Ag (space group Fm3̄m), substitutional Zr (Zr(Ag)), on 1 of 27 sublattice sites / SCAN+rVV10 (remark: doubtful: it includes the strain energy of another functional's geometry) / substitutional energy: 0.45 eV
NbMo₃ (space group Fm3̄m) / DFT (r2SCAN) / average volume per atom: 16.1 Å³/atom
Y4AsTe3 (space group I4/mmm), (100) surface, 15.0 Å film / r2SCAN+SOC / work function φ: 2.90 eV
Pt₁₂AuSb₃ (space group P4/mmm), substitutional Fe impurity at the Pt site (Fe(Pt)) (site 1 of 5), on 1 of 24 sublattice sites / DFT (r2SCAN) / unit-cell parameter a: 4.020 Å / lattice constant c: 16.27 Å / average of the 12 shortest interatomic distances from the doping site: 2.816 Å / atomic volume change ΔΩ/Ω_0: -0.297 %